CaCdOS in P63mc, +1.5% uniaxial strain along [0001]
functional: SCAN
remark: doubtful: the pseudopotential, basis or grid may have caused an error
calculated smallest direct gap: 2.105 eV

CaAu₄Bi₂ in R3̄m
functional: SOGGA
volume: 23.2 Å³/atom

Y3ScGa2Se6 in Cm
functional: HSE06
calculated band gap: 0.00 eV

YOs2GeP in I4mm
functional: OFR2
density of states within about 0.2 eV of the Fermi level: 0.364 states/eV per atom

AuCu₂Li in I4̄m2
functional: PET-MAD-S 1.6 (machine-learned potential)
volume: 13.2 Å³/atom

Ga₆As₃P₂Sb in Cm, +3% strain applied along the [001] axis
functional: PBEsol
energy relative to the unstrained cell: 6.667 meV/atom
uniaxial stress, positive in tension: 3.127 GPa

NaAu₃ZrTe₄ in P4̄2m
functional: PBEsol
volume: 29.7 Å³/atom

VRuCoNi in Pmmm, constrained to the VRuCoPt lattice
functional: r2SCAN
remark: doubtful
bulk modulus: 147 GPa

ordered HfRuSi₀.₅Ge₁.₅ in Amm2, constrained to the Hf₂Ni₂SiGe₃ lattice
functional: mBEEF
density of states within about 0.2 eV of the Fermi level: 0.493 states/eV per atom

RhPtNiGa in F4̄3m, +2.25% biaxial strain parallel to (110), zero out-of-plane strain
functional: LDA
net moment: 0.21 μB/atom

Ru₂Ir₃Ag₃ in Pmm2
functional: HSE06
remark: doubtful: it includes the strain energy of another functional's geometry
energy of formation: 0.53 eV/atom

Fe₂Sb₃ in R3̄c, -1.5% (0001) biaxial strain
functional: r2SCAN+rVV10
density of states within about 0.2 eV of the Fermi level: 0.680 states/eV per atom
spin polarisation near the Fermi level: -27.14 %
largest spin moment on one atom: 2.344 μB

WAu3 in Pmmn
functional: r2SCAN
volume: 16.9 Å³/atom

fcc Ir in Fm3̄m
functional: PBEsol
bulk modulus: 389 GPa
observed: bulk modulus 341 GPa (fcc, 300 K, neon pressure medium, to 70 GPa, XRD compression)

FeAs3O7 in C2221
functional: HSE06
remark: not the ground state
net moment: 0.09 μB/atom

HfCo₆Sn in P4/mmm
functional: PET-OMat-S (machine-learned potential)
remark: without LO-TO splitting
top optical phonon: 243 cm-1